{"formula": "PdTa", "sg": "P4/mmm", "xc": "PET-OMAD-S (machine-learned potential)", "formation energy from the elements [eV per atom]": -0.32}
{"formula": "Ca2PbCl6", "sg": "C2/m", "xc": "r2SCAN+rVV10", "conduction-band effective mass [mₑ]": 0.86}
{"formula": "zirconium monogermanide", "sg": "P6₃/mmc", "xc": "HISS+SOC", "N(E) within ~0.2 eV of E_F [states/eV per atom]": 0.264, "mean magnitude of the group velocity on the Fermi surface [10⁵ m/s]": 5.895}
{"formula": "ZnLiRbS₂", "sg": "C2/c", "case": "+4.5% (100) biaxial strain, out-of-plane dimension fixed", "xc": "r2SCAN+D4", "direction-averaged optical dielectric constant": 3.920, "directionally averaged long-wavelength refractive index": 1.980}
{"formula": "AuNiTe2", "sg": "R-3m", "case": "on the lattice of AgNiTe2", "xc": "HSE06", "N(E) within ~0.2 eV of E_F [states/eV per atom]": 0.489, "mean magnitude of the group velocity on the Fermi surface [10⁵ m/s]": 7.113}
{"formula": "Bi₃Y₃La₃Te₂Se", "sg": "Cm", "xc": "r²SCAN", "remark": "without LO-TO splitting", "highest phonon wavenumber at q = 0 (without LO–TO splitting) [cm^-1]": 156}
{"formula": "Ni₅V", "sg": "P-62m", "xc": "GGA-PBEsol", "mean atomic volume [Å^3/atom]": 10.6}
{"formula": "MoTaCN", "sg": "R3m", "xc": "GGA-PBEsol", "elastic tensor component C13 [GPa]": 203.9, "elastic tensor component C33 [GPa]": 404.2, "elastic tensor component C44 [GPa]": 25.58, "directionally averaged bare plasma frequency [eV]": 5.660, "intraband plasma frequency ω_p (E ∥ ab) [eV]": 6.675, "Drude ħω_p (c-axis component) [eV]": 2.644}
{"formula": "FeMgO₄", "sg": "Pnc2", "xc": "MACE-MPA-0 (machine-learned potential)", "remark": "without LO-TO splitting", "highest phonon wavenumber at q = 0 (without LO–TO splitting) [cm^-1]": 498}
{"formula": "LuLiS₂", "sg": "I4₁/amd", "xc": "GGA-PBEsol", "static relative permittivity": 19.2}
{"formula": "Pt₂MnMgSr", "sg": "I-4m2", "xc": "GGA-PBEsol", "remark": "not the ground state", "mean atomic volume [Å^3/atom]": 20.2}
{"formula": "Ga₃InPAs₃", "sg": "R3m", "case": "[1-100] axis strained uniaxially by +1%", "xc": "r2SCANh", "mean atomic volume [Å^3/atom]": 23.5}
{"formula": "Zn₈Se₃Te₅", "sg": "P3m1", "xc": "GGA-PBEsol", "harmonic average of the effective mass of holes over crystal directions [mₑ]": 0.216, "Voigt–Reuss–Hill shear modulus [GPa]": 24.69, "polycrystalline Young's modulus (Hill) [GPa]": 64.30, "elastic tensor component C11 [GPa]": 88.83, "elastic tensor component C12 [GPa]": 40.06}
{"formula": "cadmium diarsenide", "sg": "I4₁22", "case": "-2.25% axial strain along [110] at fixed cross-section", "xc": "LDA", "calculated minimum direct band gap [eV]": 0.830}
{"formula": "CdCu₂SiS₂Te₂", "sg": "Fmm2", "case": "at a pressure of 2 GPa", "xc": "HSE06", "calculated minimum direct band gap [eV]": 1.330}
{"formula": "CuCo₇", "sg": "Fm-3m", "xc": "LDA", "mean atomic volume [Å^3/atom]": 10.1}